Fe6PtGe [P4/mmm] by PET-OMat-S (machine-learned potential) -> softest optical mode frequency at q = 0 (negative if unstable) 105.7 1/cm
AgCd$_2$SbSe$_4$ [#8] by PET-OMat-S (machine-learned potential) -> softest optical mode frequency at q = 0 (negative if unstable) 24.51 1/cm
Hf$_3$S$_5$Te [#157] by rev-vdW-DF2 -> softest optical mode frequency at q = 0 (negative if unstable) 56.46 1/cm
FeCoB$_2$ [#74] by MACE-MPA-0 (machine-learned potential) -> softest optical mode frequency at q = 0 (negative if unstable) 170.7 1/cm
CaLaGaSn [Amm2] by PBEsol -> softest optical mode frequency at q = 0 (negative if unstable) 79.82 1/cm
NbRh2 [Fd-3m] by PET-OMat-S (machine-learned potential) -> softest optical mode frequency at q = 0 (negative if unstable) -101.6 1/cm
CaPt$_2$ZnSi [#129] by PET-OMat-S (machine-learned potential) -> softest optical mode frequency at q = 0 (negative if unstable) 51.01 1/cm
Ni$_6$HfGe$_4$ [#187] by PET-OMat-S (machine-learned potential) -> softest optical mode frequency at q = 0 (negative if unstable) 81.92 1/cm
Ba$_2$SeH$_2$ [#139] by PBEsol -> softest optical mode frequency at q = 0 (negative if unstable) 74.22 1/cm, ε$_∞$ (isotropic average) 5.452, n$_{avg}$ (long-wavelength limit, mean over directions) 2.335, birefringence Δn (n$_e$ − n$_o$) 0.001
Sc4RhCo2Zn [R-3m] by PET-OMat-S (machine-learned potential) -> softest optical mode frequency at q = 0 (negative if unstable) 91.60 1/cm
Ga$_4$GeSb$_2$Se [#121] by vdW-DF2 -> softest optical mode frequency at q = 0 (negative if unstable) 51.21 1/cm
Ca$_2$NCl (calcium nitride chloride) [#166] by PBEsol -> softest optical mode frequency at q = 0 (negative if unstable) 129.7 1/cm, ε$_∞$ (isotropic average) 4.743, n$_{avg}$ (long-wavelength limit, mean over directions) 2.178, birefringence Δn (n$_e$ − n$_o$) -0.082